DFT results

1. ordered Mg0.75Zn0.25Te [P-43m, No. 215]: DFT-HSE06 (remark: doubtful: it includes the strain energy of another functional's geometry) mixing enthalpy with respect to F-43m ZnTe and F-43m MgTe 8.468 meV atom⁻¹
2. ordered Mg0.5Zn0.5Te [P-4m2, No. 115]: PBEsol+D3 (remark: doubtful: it includes the strain energy of another functional's geometry) mixing enthalpy with respect to F-43m ZnTe and F-43m MgTe 21.62 meV atom⁻¹